Q: What does DFT-LDA give for a bilayer of boron phosphide on WSSe (Se-W-S from the bottom) in AbA Ca stacking (sites lettered from the bottom, anions in capitals, strained to a common lattice) (remark: not checked against measurements)?
A: The energy relative to AbA Bc stacking is 44.00 meV per unit cell, the interlayer spacing between the facing atomic planes is 3.509 Å, the electrostatic potential step (vacuum above minus below) is -520.3 mV and the interlayer breathing mode of rigid layers is 45.7 cm-1.